crystal; system; theory; remark; result
α-cristobalite SiO2(101) with 4.9 single silanols per nm²; reaction O-H* + GeF4 → O-GeF3* + HF (first ligand exchange), 1.63 nm² cell; r2SCAN+rVV10; "the saddle covers only part of the step; so low a frequency is only rough"; imaginary wavenumber of the transition state (lower limit) 33 cm-1
Si0.5Ge0.5(100)-(2×1), with one H on each dimer atom; etch step (*GeH)(*Si)2Si(OH) + H2O(g) + H2O(g) → (*Si)2Si(OH)2 + *GeH2 + H2O(g) (H2O breaking the Si-Ge dimer bond, with a second H2O as the proton's relay), at the Si that starts bonded to O at 1.66, Si at 2.35, Si at 2.36 and Ge at 2.47 Å, whose 2.47 Å bond breaks, 1.22 nm² cell; r2SCAN+rVV10; "one random arrangement of the alloy; the saddle may be that of another motion; so low a frequency is only rough"; lower bound for the imaginary wavenumber at the transition state 85 cm-1